Calculated properties

We ran rev-vdW-DF2 on a sheet of BSe (boron monoselenide) (R3m, No. 160) (4 ML) (remark: doubtful) and found that its IP is 5.43 eV.
We ran mTASK on a (110) slab of MgSO4 (magnesium sulfate) (I41/amd, No. 141) (7.0 Å thick film) and found that its IP is 8.25 eV.